The etch step H(g) → H (on the site's own Si), with the surface's Si-C parted (the first reaction of H• near the Si-O back bond of (*CH2)2(*O)SiF; CH2 in place of two of the site's O neighbours) on single-silanol-terminated (101) surface of α-cristobalite SiO2 with a hydroxyl density of 4.9 nm⁻² (1.63 nm² surface cell) was studied in rev-vdW-DF2//r²SCAN+rVV10 (remark: not checked against measurements), where its initial-state adsorption energy E_ad (negative for binding) equals -0.10 eV and its product energy relative to the separated reactants equals 0.10 eV.